compound, system, theory, remark, result
a-InGaZnO4 (cooling rate 270 K/ps), "Zn atom (bonded to 4 O at 1.88 to 2.07 Å), quenched sample no. 4, free of defects", DFT (r2SCAN), such values missed their lab check; a learned potential made the glass, quadrupole coupling C_Q of ⁶⁷Zn -25.4 MHz; field-gradient asymmetry η 0.34
amorphous InGaZnO_x (In/Ga/Zn molar ratio 3/1/1), "Zn atom (bonded to 3 O; to 4 O without the defect; 2.06 Å from the defect) at an O vacancy (charge 0; the missing O was bonded to 2 In and 2 Zn; nearest metals In at 1.8 Å, Zn at 2.0 Å, Zn at 2.1 Å, In at 2.4 Å and Zn at 3.2 Å)", LAK on r2SCAN geometries, such values missed their lab check; a learned potential made the glass, quadrupole coupling C_Q of ⁶⁷Zn 24.3 MHz
amorphous Ga-Zn-O with Ga:Zn = 1:2, "Zn atom (bonded to 4 O; 2.61 Å from the defect) at interstitial H (charge +1; as a hydroxyl; nearest metals Zn at 2.3 Å, Zn at 2.4 Å, Ga at 2.5 Å, Zn at 2.5 Å and Zn at 2.6 Å)", LAK on r2SCAN geometries, such values missed their lab check; a learned potential made the glass, quadrupole coupling C_Q of ⁶⁷Zn 16.8 MHz
amorphous InGaZnO_x (In/Ga/Zn molar ratio 1/1/4), "Zn atom (bonded to 3 O; to 4 O without the defect; 1.52 Å from the defect) at an O vacancy (charge 0; the missing O was bonded to 1 Ga and 3 Zn; nearest metals Zn at 1.5 Å, Ga at 1.6 Å, Zn at 2.2 Å, Zn at 2.6 Å and Zn at 2.8 Å)", LAK on r2SCAN geometries, such values missed their lab check; a learned potential made the glass; includes a lasting rearrangement of the glass, quadrupole coupling C_Q of ⁶⁷Zn 25.3 MHz
amorphous In-Zn-O with In:Zn = 1:1, "Zn atom (bonded to 4 O; 3.20 Å from the defect) at an O vacancy (charge +2; the missing O was bonded to 2 In and 2 Zn; nearest metals Zn at 2.1 Å, In at 2.3 Å, In at 2.5 Å, Zn at 3.0 Å and Zn at 3.1 Å)", DFT (r2SCAN), "such values missed their lab check; a learned potential made the glass; the sign means little, as η is near 1", quadrupole coupling C_Q of ⁶⁷Zn 21.7 MHz; field-gradient asymmetry η 0.99
amorphous InGaZnO_x (In/Ga/Zn molar ratio 1/2/1), "Zn atom (bonded to 4 O; 2.49 Å from the defect) at an O vacancy holding two H (charge +2; as one H on metal and a hydroxyl; the missing O was bonded to 1 In, 2 Ga and 1 Zn; nearest metals Zn at 1.8 Å, In at 2.0 Å, Ga at 2.4 Å, Ga at 2.8 Å and Ga at 3.2 Å)", DFT (r2SCAN), such values missed their lab check; a learned potential made the glass; includes a lasting rearrangement of the glass, quadrupole coupling C_Q of ⁶⁷Zn 14.0 MHz; field-gradient asymmetry η 0.19
amorphous Ga-Zn oxide (Ga:Zn = 1:5), "Zn atom (bonded to 4 O; 3.33 Å from the defect) at an O vacancy (charge 0; the missing O was bonded to 1 Ga and 3 Zn; nearest metals Zn at 1.3 Å, Zn at 1.6 Å, Zn at 1.8 Å, Ga at 2.3 Å and Zn at 3.3 Å)", LAK on r2SCAN geometries, such values missed their lab check; a learned potential made the glass, quadrupole coupling C_Q of ⁶⁷Zn 27.5 MHz
amorphous InGaZnO_x (In/Ga/Zn molar ratio 4/1/1), "Zn atom (bonded to 4 O; 3.83 Å from the defect) at interstitial H (charge +1; as a hydroxyl; nearest metals In at 2.7 Å, In at 2.8 Å, In at 2.9 Å, In at 3.0 Å and In at 3.1 Å)", LAK on r2SCAN geometries, such values missed their lab check; a learned potential made the glass; includes a lasting rearrangement of the glass, quadrupole coupling C_Q of ⁶⁷Zn 17.2 MHz
amorphous InGaZnO_x (In/Ga/Zn molar ratio 5/1/6), "Zn atom (bonded to 4 O; 3.93 Å from the defect) at an O vacancy (charge 0; the missing O was bonded to 1 In, 1 Ga and 2 Zn; nearest metals Ga at 1.5 Å, In at 2.0 Å, Zn at 2.1 Å, Zn at 2.8 Å and Zn at 2.9 Å)", DFT (r2SCAN), such values missed their lab check; a learned potential made the glass, quadrupole coupling C_Q of ⁶⁷Zn 22.3 MHz; field-gradient asymmetry η 0.03
amorphous In-Zn-O with In:Zn = 1:3, "Zn atom (bonded to 4 O; to 5 O without the defect; 2.22 Å from the defect) at an O vacancy (charge 0; the missing O was bonded to 2 In and 2 Zn; nearest metals Zn at 1.6 Å, In at 2.0 Å, Zn at 2.2 Å, In at 2.6 Å and Zn at 2.7 Å)", LAK on r2SCAN geometries, such values missed their lab check; a learned potential made the glass; it may ionize in a larger cell, quadrupole coupling C_Q of ⁶⁷Zn -13.0 MHz
amorphous InGaZnO_x (In/Ga/Zn molar ratio 2/1/2), "Zn atom (bonded to 4 O; 3.66 Å from the defect) at interstitial H (charge +1; as a hydroxyl; nearest metals In at 2.5 Å, In at 2.7 Å, In at 2.8 Å, Zn at 2.8 Å and In at 2.9 Å)", DFT (r2SCAN), "such values missed their lab check; a learned potential made the glass; includes a lasting rearrangement of the glass; the sign means little, as η is near 1", quadrupole coupling C_Q of ⁶⁷Zn -25.9 MHz; field-gradient asymmetry η 0.91
amorphous InGaZnO_x (In/Ga/Zn molar ratio 10/1/1), "Zn atom (bonded to 4 O; 3.20 Å from the defect) at an O vacancy holding one H (charge +1; as H on metal; the missing O was bonded to 3 In; nearest metals In at 2.1 Å, In at 2.3 Å, In at 2.4 Å, In at 2.9 Å and Zn at 3.2 Å)", DFT (r2SCAN), such values missed their lab check; a learned potential made the glass, quadrupole coupling C_Q of ⁶⁷Zn 27.7 MHz; field-gradient asymmetry η 0.20
amorphous InGaZnO_x (In/Ga/Zn molar ratio 2/1/1), "Zn atom (bonded to 4 O; 3.60 Å from the defect) at an O vacancy (charge +2; the missing O was bonded to 1 In and 2 Ga; nearest metals In at 2.0 Å, Ga at 2.6 Å, Ga at 2.7 Å, Zn at 3.1 Å and Zn at 3.3 Å)", LAK on r2SCAN geometries, "such values missed their lab check; a learned potential made the glass; the sign means little, as η is near 1", quadrupole coupling C_Q of ⁶⁷Zn 21.9 MHz
amorphous Ga-Zn-O with Ga:Zn = 1:1, "Zn atom (bonded to 4 O; to 5 O without the defect; 3.64 Å from the defect) at an O vacancy (charge +2; the missing O was bonded to 1 Ga and 3 Zn; nearest metals Zn at 2.0 Å, Zn at 2.3 Å, Zn at 2.5 Å, Ga at 3.2 Å and Ga at 3.2 Å)", LAK on r2SCAN geometries, such values missed their lab check; a learned potential made the glass; includes a lasting rearrangement of the glass, quadrupole coupling C_Q of ⁶⁷Zn 21.8 MHz
amorphous In-Zn-O with In:Zn = 1:5, "Zn atom (bonded to 4 O; 3.29 Å from the defect) at interstitial H (charge -1; as a hydroxyl; nearest metals Zn at 2.4 Å, Zn at 2.5 Å, Zn at 2.5 Å, Zn at 2.6 Å and Zn at 2.7 Å)", LAK on r2SCAN geometries, "such values missed their lab check; a learned potential made the glass; metals trap two of the electrons, and in HSE06 such forms are almost never as stable as charge +1; includes a lasting rearrangement of the glass", quadrupole coupling C_Q of ⁶⁷Zn 13.4 MHz
amorphous In-Zn-O with In:Zn = 1:2, "Zn atom (bonded to 4 O; 3.86 Å from the defect) at an O vacancy (charge 0; the missing O was bonded to 2 In and 2 Zn; nearest metals In at 2.0 Å, Zn at 2.0 Å, Zn at 2.1 Å, In at 2.4 Å and Zn at 3.4 Å)", DFT (r2SCAN), such values missed their lab check; a learned potential made the glass; it may ionize in a larger cell, quadrupole coupling C_Q of ⁶⁷Zn -16.3 MHz; field-gradient asymmetry η 0.28